{"formula": "gas-phase reaction MoOF4 + cyclo[OSiH2OSiH2OSiH2OSiH2] → MoO(OSiH2OSiH2OSiH2OSiH2F)F3", "case": "second reactant: a molecular model of a siloxane ring of four Si; surface modeled: silica", "xc": "transition-state theory with Eckart tunneling on PBE0-D3(BJ)//ωB97X-D3(BJ) (ωB97X-V for some structures)", "remark": "not checked against measurements", "log10 k at 100 °C (high-pressure limit, k in cm³ molecule⁻¹ s⁻¹)": -19.0, "log10 k at 200 °C (high-pressure limit, k in cm³ molecule⁻¹ s⁻¹)": -18.2, "log10 k at 300 °C (high-pressure limit, k in cm³ molecule⁻¹ s⁻¹)": -17.6, "log10 k at 400 °C (high-pressure limit, k in cm³ molecule⁻¹ s⁻¹)": -17.2}